K2MnSe2 [Ibam] was studied in r2SCAN+SOC, where its μ_orb of Mn (spins ∥ b) equals 0.017 μ_B and its Mn orbital moment for magnetization along the a axis equals 0.017 μ_B. Within r2SCAN+SOC, Sc5Fe2Au [I4/mcm] is found to have a local orbital moment on Fe for spin quantisation along the c axis of 0.039 μ_B, a local orbital moment on Au for spin quantisation along the c axis of 0.019 μ_B, a Fe orbital moment for magnetization along the a axis of 0.049 μ_B and an Au orbital moment for magnetization along the a axis of 0.019 μ_B. Within r2SCAN+SOC, TiMnP [Pnma] is found to have a μ_orb of Ti (spins ∥ b) of -0.013 μ_B, a μ_orb of Mn (spins ∥ b) of 0.023 μ_B, a Ti orbital moment for magnetization along the a axis of -0.013 μ_B and a Mn orbital moment for magnetization along the a axis of 0.023 μ_B. Li2TlCrF6 [C2/c] was studied in r2SCAN+SOC, where its orbital magnetic moment of chromium with spins along [−0.83 0 1] equals -0.026 μ_B and its orbital magnetic moment of chromium with spins along [0.64 0 1] equals -0.025 μ_B. Within r2SCAN+SOC, ScZrMnCo3 [R3m] is found to have a Mn orbital moment for magnetization along the a axis of 0.017 μ_B. Within r2SCAN+SOC, Zr2Co3 [Cmce] is found to have a μ_orb of Zr (spins ∥ b) of -0.010 μ_B. Within r2SCAN+SOC, AlTi2VO6 [P1] is found to have an orbital magnetic moment of vanadium with spins along [0.40 1 0.24] of -0.023 μ_B and an orbital magnetic moment of vanadium with spins along [1 −0.73 0.08] of -0.023 μ_B. Within r2SCAN+SOC, HfCo2Au [P4/mmm] is found to have a local orbital moment on Hf for spin quantisation along the c axis of -0.031 μ_B, a local orbital moment on Co for spin quantisation along the c axis of 0.035 μ_B, a local orbital moment on Au for spin quantisation along the c axis of -0.007 μ_B, a Hf orbital moment for magnetization along [110] of -0.018 μ_B, a Co orbital moment for magnetization along [110] of 0.031 μ_B and an Au orbital moment for magnetization along [110] of -0.011 μ_B. WMoCr14 [P4/mmm] was studied in r2SCAN+SOC, where its local orbital moment on W for spin quantisation along the c axis equals -0.022 μ_B, its local orbital moment on Mo for spin quantisation along the c axis equals -0.005 μ_B, its W orbital moment for magnetization along the a axis equals -0.024 μ_B and its Mo orbital moment for magnetization along the a axis equals -0.007 μ_B. Within r2SCAN+SOC, NiPt6Cu2 [Fmmm] is found to have a local orbital moment on Ni for spin quantisation along the c axis of -0.023 μ_B and a Ni orbital moment for magnetization along the a axis of -0.005 μ_B. Within r2SCAN+SOC, HfMnAs2 [P-6m2] is found to have a local orbital moment on Hf for spin quantisation along the c axis of -0.009 μ_B, a local orbital moment on Mn for spin quantisation along the c axis of 0.023 μ_B, a Hf orbital moment for magnetization along the a axis of -0.012 μ_B and a Mn orbital moment for magnetization along the a axis of 0.030 μ_B. VMnNi2 [P4/mmm] was studied in r2SCAN+SOC, where its local orbital moment on Mn for spin quantisation along the c axis equals 0.015 μ_B and its Mn orbital moment for magnetization along the a axis equals 0.012 μ_B.